First-principles data

- bare Pt(111), surface Pt atom (bonded to H and 9 Pt, and to Si of the adsorbate; 0.1 Å above the adsorbate-free surface's top heavy atom; one of 3 alike) beside reacted Si2H6 (split into 2 × SiH (on Pt) and 4 × H (on Pt)), coverage 0.94 per nm²: r²SCAN+rVV10 (remark: other products may be lower) platinum–hydrogen bond length 1.84 Å, shortest Pt–Pt bond 2.74 Å, longest Pt–Pt bond 2.88 Å, length of the Pt-Si bond to the adsorbed species 2.27 Å